{"compound": "Al/Co-terminated CoAl(110) with one Al atom 4.1 Å below the surface replaced by Hf", "method": "RPBE on rescaled rev-vdW-DF2 geometries", "remark": "the same calculation in rev-vdW-DF2 missed its lab check on pure metals", "reaction energy ΔE for host + Hf(s) → Hf-substituted host + Al(s) [eV]": 0.55}
{"compound": "a-In-Zn-O (cation ratio In:Zn = 2:1)", "system": "In atom (neighbours O at 2.08, 2.08, 2.16 and 2.29 Å; H at 1.81 Å; nearest metal In at 2.99 Å; 1.81 Å from the defect) at an O vacancy holding one H (charge 0; as H on metal; the missing O was bonded to 3 In; nearest metals In at 1.7 Å, Zn at 2.4 Å, In at 2.5 Å, Zn at 2.5 Å and Zn at 3.2 Å)", "method": "r²SCAN", "remark": "a learned potential made the glass; the structure isn't a minimum in HSE06; it may ionize in a larger cell; this form is never the stable one in HSE06", "s-projected atomic spin population (PAW sphere) [electrons]": -0.005, "p-projected spin density integrated over the atomic PAW sphere [electrons]": 0.002, "spin-up minus spin-down d occupation in the atom's PAW sphere [electrons]": 0.011}